First-principles data

Task: estimate the optB88-vdW result for a phosphorus-for-nitrogen substitution (site 3 of 8) in ordered TaW₀.₅Mo₂.₅N₄ in No. 156 (12.5% P).
Answer: density of states within about 0.4 eV of the Fermi level 0.418 states/eV per atom

Q: What does HISS give for the (010) surface of Ta2Nb7 in C2/m (9.3 Å film) (remark: doubtful)?
A: The density of states within about 0.2 eV of the Fermi level is 1.066 states/eV per atom.

Task: estimate the vdW-DF-cx result for neutral vanadium on the tellurium site (site 2 of 4) in WMo₂VTe₈ in No. 25 (24-atom cell).
Answer: density of states within about 0.4 eV of the Fermi level 0.453 states/eV per atom, spin polarisation near the Fermi level 7.22 %, net spin moment of the cell 1.728 μB and largest spin moment on one atom 0.786 μB

Q: What does DFT (r2SCAN) give for a lanthanum-for-scandium substitution in Sc₂PBi in No. 166 (1 in 14)?
A: The substitution energy is 0.03 eV.

Q: What does optB86b-vdW give for a lutetium-for-niobium substitution in A15 Nb₃Ir (1 in 24) (remark: doubtful: it includes the strain energy of another functional's geometry)?
A: The substitution energy is 0.65 eV.

Q: What does DFT (LDA) give for an aluminum-for-tin substitution (site 2 of 3) in ordered Sn₀.₆Ge₀.₄ in No. 22 (1 in 18)?
A: The density of states within about 0.4 eV of the Fermi level is 0.134 states/eV per atom.

Q: What does r2SCAN+D3(BJ)-ATM give for a zinc-for-molybdenum substitution in Mg₂Mo₃O₈ in No. 186 (1 in 6) (remark: doubtful: a label or description may not fit the structure that was computed)?
A: The substitution energy is 1.73 eV.

Q: What does r2SCAN+rVV10 give for a neutral aluminum vacancy in MoCuAl₂ in No. 65 (32-atom cell)?
A: The density of states within about 0.4 eV of the Fermi level is 0.409 states/eV per atom.

Task: estimate the DFT (LDA) result for a rhodium-for-germanium substitution (site 2 of 2) in GeSe₂ in No. 43 (1 in 12) (remark: doubtful: it includes the strain energy of another functional's geometry).
Answer: substitution energy 0.82 eV

Task: estimate the SCAN+rVV10 result for a palladium-for-germanium substitution in Sr₂GeO₄ in No. 14 (1 in 4) (remark: doubtful: it includes the strain energy of another functional's geometry).
Answer: substitution energy 6.61 eV

Q: What does DFT-PBEsol give for a copper-for-nickel substitution in Rb₂NiF₄ in No. 139 (1 in 4)?
A: The net spin moment of the cell is 1 μB and the largest spin moment on one atom is 1.557 μB.

Task: estimate the DFT-PBEsol result for the (110) surface of TiTe in Pnma (9.7 Å film).
Answer: work function 4.09 eV

Q: What does DFT (r2SCAN) give for the (001) surface of AuCu3Al2 in I41/amd (17.2 Å film)?
A: The calculated band gap is 0.00 eV.

Task: estimate the HISS result for MgNiIn5 in P4/mmm.
Answer: density of states within about 0.4 eV of the Fermi level 0.332 states/eV per atom

Q: What does HISS+SOC give for a neutral sulfur vacancy (site 3 of 5) in ordered Cd₀.₂Hg₀.₆Zn₀.₂S in No. 8 (30-atom cell)?
A: The calculated widest gap near the Fermi level is 1.808 eV and the calculated gap between filled and empty levels is 1.808 eV.

Q: What does DFT-PBEsol give for Ti2NbRu3 in P4/mmm?
A: The density of states within about 0.2 eV of the Fermi level is 0.584 states/eV per atom, the shear modulus (Hill average) is 100.3 GPa, the Young's modulus (Hill average) is 264.4 GPa, the elastic constant C11 is 402.3 GPa, the elastic constant C12 is 144.1 GPa and the elastic constant C13 is 175.7 GPa.